Calculated properties

* rhombohedral perovskite LaAlO3, Va_La[0] defect, 40 atoms per supercell: PBE+D3(BJ) (remark: doubtful: the moment doesn't fit the electron count, so bands are partly filled on this k-mesh) net spin magnetic moment per cell 1.666 μB, largest local magnetic moment (spin contribution) 0.086 μB
* Ca2Mg4AsN3 [P1], La substituting for Ca (5-fold site), 1 in 6: DFT-r2SCAN net spin magnetic moment per cell 1 μB, largest local magnetic moment (spin contribution) 0.063 μB
* wurtzite GaP [P63mc], Ge_P defect, substituted fraction x = 1/18: DFT-PBE (remark: doubtful) net spin magnetic moment per cell 0.215 μB, largest local magnetic moment (spin contribution) 0.031 μB
* orthorhombic LiMnO2 [Fddd], Va_Li[0] defect, 32 atoms per supercell: DFT-PBEsol net spin magnetic moment per cell 1 μB, largest local magnetic moment (spin contribution) 3.452 μB
* trigonal Ga4Al2N3P3 [P3m1], S_P defect (site 1 of 3), substituted fraction x = 1/9: DFT-PBEsol (remark: doubtful) net spin magnetic moment per cell 0.002 μB, largest local magnetic moment (spin contribution) 0.000 μB
* Mg2CdZnS4 [R-3m], Cl substituting for S (next to 3 Cd and 3 Mg), 25% Cl: HSE03 (remark: doubtful) net spin magnetic moment per cell 0.105 μB, largest local magnetic moment (spin contribution) 0.045 μB
* monoclinic ordered Ge0.25Si0.75O2 [C2], Cu_i[0] defect, 24 atoms per supercell: DFT-r2SCAN net spin magnetic moment per cell 1 μB, largest local magnetic moment (spin contribution) 0.325 μB
* trigonal LuAl3N4 [P3m1], Cd_Al defect (site 3 of 3), Cd doping level: 8.33%: PBEsol+D3 (remark: doubtful) net spin magnetic moment per cell 1 μB, largest local magnetic moment (spin contribution) 0.204 μB
* tetragonal LiZnPS4 [I-4], Sn_P defect, substituted fraction x = 1/5: mBJ net spin magnetic moment per cell 1 μB, largest local magnetic moment (spin contribution) 0.138 μB
* trigonal LaYS3 [P3m1], Ca_Y defect, substituted fraction x = 1/6: DFT-PBE (remark: doubtful) net spin magnetic moment per cell 0.001 μB, largest local magnetic moment (spin contribution) 0.000 μB
* cubic SrTiO3 [Pm-3m], Ga_Ti defect, substituted fraction x = 1/8: DFT-r2SCAN (remark: doubtful) net spin magnetic moment per cell 0.327 μB, largest local magnetic moment (spin contribution) 0.029 μB
* Zn3S2Se [P3m1], In substituting for Zn (site 6 of 6), 1 in 18: DFT (LDA) (remark: doubtful: the moment doesn't fit the electron count, so bands are partly filled on this k-mesh) net spin magnetic moment per cell 0.867 μB, largest local magnetic moment (spin contribution) 0.137 μB
* trigonal Sn3S5Se [P3m1], As_S defect (site 5 of 5), substituted fraction x = 1/20: PBE+D3(BJ) net spin magnetic moment per cell 1 μB, largest local magnetic moment (spin contribution) 0.225 μB
* InTe, Sb_Te defect in a sheet, substituted fraction x = 1/18: DFT-PBE (remark: doubtful: the moment doesn't fit the electron count, so bands are partly filled on this k-mesh) net spin magnetic moment per cell 0.505 μB, largest local magnetic moment (spin contribution) 0.072 μB
* rhombohedral ScGaO3 [R-3], Sn_Sc defect, substituted fraction x = 1/8: DFT-PBE net spin magnetic moment per cell 0.924 μB, largest local magnetic moment (spin contribution) 0.292 μB
* LiNbO3-type TiFeO3, Va_Fe[0] defect, 40 atoms per supercell: DFT-PBE net spin magnetic moment per cell 3.948 μB, largest local magnetic moment (spin contribution) 3.636 μB